Simulation summary

We ran DFT-HSE06 on Zn on the Zr site (Zn_Zr) in m-zirconia (N↑ − N↓ equivalent to 0 μB at q = 0 and 1 μB at q = -1) (remark: one charge is never the lowest (negative U); one vibration describes it poorly; such values missed their lab check) and found that its effective mode energy in charge state 0, one-dimensional 0/-1 configuration coordinate is 86 meV and its effective mode energy in charge state -1, one-dimensional 0/-1 configuration coordinate is 28 meV.

We ran DFT-HSE06 on the F-Mg pair (F_i–Mg_Zn) in IGZO (InGaZnO4) (No. 10) (cation-ordered structure, total magnetic moment 1 μB for q = 0 and 0 μB for q = -1) (remark: the same atoms are lower as another defect; such values missed their lab check) and found that its effective mode energy in charge state 0, one-dimensional 0/-1 configuration coordinate is 19 meV, its reorganization energy in charge state -1, from the optimized geometry of charge state 0 is 1.86 eV, its Huang–Rhys factor in charge state -1, starting from the geometry of charge state 0 is 53 and its effective mode energy in charge state -1, one-dimensional 0/-1 configuration coordinate is 32 meV.